ZnTa2O6 in C2, +2.4% biaxial strain in the (001) plane by PBEsol → directionally averaged hole effective mass (harmonic mean) 1.905 m_0, ΔE vs. the undeformed cell 11.00 meV/atom, average in-plane stress (σ_xx + σ_yy)/2 (tensile > 0) 6.152 GPa
PtI3 (platinum iodide) in #150 by LDA (remark: doubtful: it relaxed to a cell whose proportions differ from the given one's by over 8%) → average volume per atom 29.6 Å^3/atom